First-principles data

1. Li$_7$TaSe$_6$ (lithium tantalum selenide) (R3, No. 146): MACE-MPA-0 (machine-learned potential) bulk modulus 34 GPa
2. AuGaTe2 (R3m): PBE bulk modulus 44 GPa
3. ordered Sc$_{0.25}$Ga$_{0.5}$Al$_{0.25}$N (P3m1, No. 156): PET-OMAD-S (machine-learned potential) bulk modulus 172 GPa
4. TiNbCN (Cm, No. 8): PET-MAD-S 1.6 (machine-learned potential) bulk modulus 253 GPa